DFT results

transition-state theory on rev-vdW-DF2//r2SCAN+rVV10 run on Si₀.₅Ge₀.₅(100) fully covered by OH–Si–Ge–H dimers, with the adsorbates on alternating sides of the row, etch step (*Ge)(*GeH)(*Si)Si(OH) + HF(g) + HF(g) → (*Ge)(*GeH)SiF(OH) + *SiH + HF(g) (HF breaking the Si-Si back bond, with a second HF as the proton's relay), central Si, starting bonds to O/Si/Ge/Ge = 1.66/2.36/2.40/2.47 Å, dissociation of the 2.36 Å bond, 1.22 nm² per cell (remark: r2SCAN+rVV10 missed its lab check on barriers; one random arrangement of the alloy) finished: log10(k/s⁻¹) for barrier crossing from the adsorbed state at 25 °C = -8.9, log10(k/s⁻¹) for barrier crossing from the adsorbed state at 250 °C = 0.4, log10(k/s⁻¹) for barrier crossing from the adsorbed state at 600 °C = 5.4
transition-state theory on r2SCAN+rVV10 run on otherwise H-covered Si(001) with a (2×1) reconstruction, reaction SiH3* + H* → SiH2* + H2(g) (elimination from an adsorbed fragment; the group's H leaves with the other site's H, and its Si atom bonds to that site) at neighbouring atoms of two dimers in one row (Si-SiH3 and Si-H), lateral cell area of 2.36 nm² (remark: not checked against measurements) finished: log10[k(400 °C)/s⁻¹] = -10.1, log10[k(600 °C)/s⁻¹] = -4.9, log10[k(800 °C)/s⁻¹] = -1.6, log10[k(1000 °C)/s⁻¹] = 0.7
transition-state theory on r2SCAN+rVV10 run on α-cristobalite SiO2(101) with 4.9 single silanols per nm², reaction O-HfCl3* + Me2NNH2 → O-HfCl2(NHNMe2)* + HCl (co-reactant's ligand exchange; following O-H* + HfCl4 → O-HfCl3* + HCl; the grafted Hf is bonded to one O and one OH of the surface), 1.63 nm² cell (remark: this method missed its lab check on barriers; a barrierless path may exist; a lower path may exist; the products lie above the transition state; the saddle may be that of another motion) finished: log10(k/s⁻¹) from the adsorbed state at 400 °C = 7.3